Computed values

| Formula | Symmetry | Functional | Unscreened Drude plasma energy [eV] | Minimum unscreened plasma energy over polarizations [eV] | Lowest plasmon energy ħω_pl [eV] | Above-plasmon transparency window width [eV] | Total solar absorptance of an opaque surface [%] | Luminous transmittance of a 10 nm thick film [%] |
|---|---|---|---|---|---|---|---|---|
| In4AsSe3 | I4/mmm | r²SCAN+rVV10 | 6.30 | 6.08 | 1.83 | 0.00 | 42 | 56 |